Formula  Symmetry  System  Functional  Remark  Electron work function [eV]
tetragonal Ca-Sc-Pt compound CaSc$_{2}$Pt$_{3}$  P4/mmm, No. 123  (101) face, 12.4 Å thick film  DFT-HSE06  -  3.45
orthorhombic Sc$_{3}$SeS$_{2}$  Immm, No. 71  (001) face, 16.7 Å thick film  MS-B86bl  -  2.71
rhombohedral copper gallium telluride Cu$_{4}$GaTe$_{5}$  R3m, No. 160  (11$\bar{2}$0) face, 8.3 Å thick film  r2SCAN+SOC  -  5.10
monoclinic La$_{6}$P$_{5}$S  C2/m, No. 12  (010) face, 18.9 Å thick film  DFT-PBEsol  -  3.05
Nb5Ru3  P4/mmm  (110) surface, 4.5 Å film  DFT-HSE06  -  4.28
Y-Al compound YAl  -  (001) film, around 11 angstroms thick, outermost aluminum swapped out for gallium  HISS  -  3.40
tetragonal Hf-V-Pt compound Hf$_{2}$VPt  P4/mmm, No. 123  (110) face, 9.2 Å thick film  DFT-r2SCAN  -  4.04
cubic Ti-Nb-Mo compound TiNb$_{2}$Mo  Fm$\bar{3}$m, No. 225  (110) face, 4.5 Å thick film  SG4  -  4.30
Ru3B  Cmcm  (110) surface, 5.3 Å film  optB88-vdW  -  4.70
Ir5Pd  P-3m1  (10-10) surface, 9.4 Å film  BLYP  -  4.78
tetragonal Ta-W compound Ta$_{2}$W  I4/mmm, No. 139  (001) face, 19.5 Å thick film  mBEEF  -  3.97
TaWS2Se2  Cm  sheet, 3 layers  DFT (LDA)  doubtful  6.00
monoclinic hafnium niobium molybdenum carbide HfNb$_{2}$MoC$_{4}$  C2/m, No. 12  (010) face, 7.9 Å thick film  optB88-vdW  -  4.09
NbCoSi  P4/nmm  (001) surface, 6.2 Å film  vdW-DF-cx  -  3.68
rhombohedral Ni-Cu-Al compound NiCuAl$_{3}$  R3m, No. 160  (11$\bar{2}$0) face, 4.2 Å thick film  r2SCAN+rVV10  -  4.54
Rh2Pd3  -  (0001) film, about 11 Å thick ({111} on the underlying cubic axes), with Cu for the outermost Rh  DFT-r2SCAN  -  4.75
Pt4PdCu4  I4/mmm  (110) surface, 11.3 Å film  TM  -  5.13
Nb2Pd  Fmmm  (100) surface, 3.6 Å film  DFT-PBEsol  -  4.08
tetragonal niobium selenide Nb$_{5}$Se$_{2}$  I4/mmm, No. 139  sheet, 2 monolayers  HSE06+D3(BJ)  -  4.06
Ni3Sn-type Ni$_{3}$In  -  (10$\bar{1}$0) face, 13.7 Å thick film  DFT-PBEsol  -  4.50
hexagonal WSTe  P6$_{3}$mc, No. 186  sheet, 4 monolayers  rev-vdW-DF2  doubtful  3.29
orthorhombic Nb-Al compound Nb$_{5}$Al  Cmmm, No. 65  (010) face, 6.8 Å thick film  DFT-r2SCAN  -  4.81
TiNb4Ge3  I4/mcm  (101) surface, 11.2 Å film  r2SCAN+SOC  -  4.09
tetragonal Ti-Ta-Nb compound TiTaNb  I4mm, No. 107  (100) face, 8.2 Å thick film  DFT-r2SCAN  -  3.52